1. iridium (100) surface, bare before adsorption, with 10.2 × 10¹⁴ S atoms/cm² adsorbed, 1.18 nm² cell: rev-vdW-DF2//r2SCAN+rVV10 (remark: r2SCAN+rVV10 missed its lab check on level shifts) vacuum level relative to the Fermi level 5.25 eV, ΔΦ relative to the unmodified surface -0.55 eV
2. initially bare Au(111), after adsorbing 13.7 Cl per nm², 0.87 nm² cell: rev-vdW-DF2//r2SCAN+rVV10 (remark: a rebuilt layer, which a real surface needn't reach; r2SCAN+rVV10 missed its lab check on level shifts) vacuum level relative to the Fermi level 7.48 eV, ΔΦ relative to the unmodified surface 2.04 eV
3. CH$_{3}$C-covered Al/Cu-terminated θ-CuAl$_{2}$(101) surface, 1.41 nm² cell: rev-vdW-DF2 WF at 0.7 per nm² 4.48 eV, average Bader charge per adsorbate at a coverage of 0.7 nm⁻² -1.92 e
4. layer of adsorbed acetylacetonate ligands on the Al/Ru-terminated RuAl(110) surface, 1.77 nm² cell, acac: acetylacetonate: rev-vdW-DF2 WF at 0.6 per nm² 4.58 eV, average Bader charge per adsorbate at a coverage of 0.6 nm⁻² -1.65 e, WF at 1.1 per nm² 4.34 eV, average Bader charge per adsorbate at a coverage of 1.1 nm⁻² -1.66 e, WF at 1.7 per nm² 4.13 eV, average Bader charge per adsorbate at a coverage of 1.7 nm⁻² -1.66 e
5. HfSi$_{2}$ (space group Cmcm), free-standing wire, 0.92 nm across and running along [100],, 15 atoms per repeat, as Hf5Si10: RPBE on rescaled r2SCAN geometries (remark: this method missed its lab check on elements' work functions; partly reconstructed from the ideal cut) workfunction ϕ 3.83 eV
6. rhodium (100) surface, bare before adsorption, with 3.5 × 10¹⁴ F atoms/cm² adsorbed, 1.15 nm² cell: r2SCAN+rVV10 (remark: its electronic state is in doubt; this method missed its lab check on level shifts) vacuum level relative to the Fermi level 5.90 eV, ΔΦ relative to the unmodified surface 0.70 eV
7. NH adlayer on the Al-terminated Ni$_{2}$Al$_{3}$(10$\bar{1}$1) surface, 1.21 nm² cell: rev-vdW-DF2 WF at 0.8 per nm² 3.68 eV, average Bader charge per adsorbate at a coverage of 0.8 nm⁻² -1.68 e, WF at 2.5 per nm² 3.33 eV, average Bader charge per adsorbate at a coverage of 2.5 nm⁻² -1.70 e, WF at 4.1 per nm² 2.91 eV, average Bader charge per adsorbate at a coverage of 4.1 nm⁻² -1.72 e
8. NH$_{2}$ adsorbates on η2-CuAl(001) with Al/Cu termination, b < c < a axis convention, 1.23 nm² cell: rev-vdW-DF2 (remark: at best metastable in rev-vdW-DF2; may be far too high, as forms that rebuild the surface were set aside) WF at 12.2 per nm² 2.42 eV, average Bader charge per adsorbate at a coverage of 12.2 nm⁻² -0.80 e
9. initially bare ZrN(100), after adsorbing 4.8 F per nm², 0.84 nm² cell: r2SCAN+rVV10 vacuum level relative to the Fermi level 5.24 eV, ΔΦ relative to the unmodified surface 2.95 eV
10. OsSi (space group Pm$\bar{3}$m), isolated 0.76 nm thick (111) slab, 9 atomic layers, both faces Si-terminated: DFT (r2SCAN) (remark: this method missed its lab check on elements' work functions) workfunction ϕ 5.24 eV
11. aluminum (100) surface, bare before adsorption, with 0.8 × 10¹⁴ S atoms/cm² adsorbed, 1.27 nm² cell: rev-vdW-DF2//r2SCAN+rVV10 (remark: r2SCAN+rVV10 missed its lab check on level shifts) vacuum level relative to the Fermi level 4.50 eV, ΔΦ relative to the unmodified surface 0.06 eV
12. Nb (space group Im$\bar{3}$m), free-standing wire, 1.54 nm across and running along [110],, 48 atoms per repeat: PBEsol on rescaled r2SCAN geometries (remark: this method missed its lab check on elements' work functions) workfunction ϕ 3.87 eV